| compound | space group | case | functional | remark | result |
|---|---|---|---|---|---|
| Cs₂RuCl₆ (caesium hexachlororuthenate(IV)) | Fm3̄m, cubic | rubidium replacing cesium (RbCs), 1/8 substitution | HSE06 hybrid DFT | doubtful | calculated widest gap near the Fermi level 1.738 eV |
| NbS₂ (niobium(IV) sulfide) | R3̄m, rhombohedral | 2D sheet, 1-layer | r²SCAN+D3(BJ) | - | mean distance to the nearest neighbour 2.474 Å; height between the outermost atoms 3.047 Å; lattice constant a 3.377 Å |
| IrSn2 | - | (311) film, about 8 Å thick, with Ga for the outermost Sn | HISS | - | density of states within about 0.2 eV of the Fermi level 0.420 states/eV per atom |
| Ta₃NbRu₅Co | Cm, monoclinic | - | GAM | doubtful: it includes the strain energy of another functional's geometry | energy of mixing from Nb4Ru5Co and Ta4Ru5Co in the C2/m structure 3.802 meV/atom |